monoclinic HfO2 (P21/c), La on Hf's site next to Sn on Hf's site, charge 0, spin 1/2, about C1 symmetry, nucleus: Hf with 7 O at 2.03 to 2.21 Å, 2.18 Å from the atom with the most spin by PBEsol on HSE06 geometries => net spin on the atom (in its Voronoi cell) -0.005 electrons